First-principles data

r2SCAN+rVV10 gives Nb2WMoSe8 [Imm2, no. 44] (remark: doubtful: it includes the strain energy of another functional's geometry) an energy of formation of -0.79 eV per atom.